First-principles data

* La$_{3}$AuZn$_{2}$ in P4/mmm: PET-OMAD-S (machine-learned potential) (remark: doubtful: it relaxed to a cell whose proportions differ from the given one's by over 8%) lowest q = 0 optical phonon frequency ν$_{opt}$ (minus sign if imaginary) 49.05 1/cm
* Co$_{2}$AuSe$_{4}$ in I4$_{1}$/amd: PBEsol+DMFT largest screened d-shell local moment in the paramagnetic phase 0.085 μB, largest instantaneous d-shell magnetic moment 1.340 μB
* Nb$_{6}$Mn$_{5}$Ru in Immm: PBEsol bulk modulus B$_{0}$ 243 GPa
* Hf3Sc3Au8 in Amm2: r2SCAN+SOC (remark: doubtful: it includes the strain energy of another functional's geometry) ΔE$_{f}$ -0.69 eV/atom
* Al$_{2}$V$_{2}$O$_{7}$ in C2/c: r2SCAN magnetization M 0.18 μ_B/atom
* TiCoSi(010) surface in P2$_{1}$/m, slab thickness = 3.6 Å: PBEsol+SOC surface energy per unit area 2.59 J/m²
* K$_{2}$PdS$_{2}$(010) surface in Cmc2$_{1}$, slab thickness = 5.7 Å: HSE06 average nearest-neighbour interatomic distance 2.709 Å, film thickness (nucleus to nucleus) 4.870 Å, minimum interatomic distance 2.372 Å
* TaNbMnB$_{4}$(010) surface in Imm2, slab thickness = 4.8 Å: PBEsol surface energy per unit area 3.87 J/m²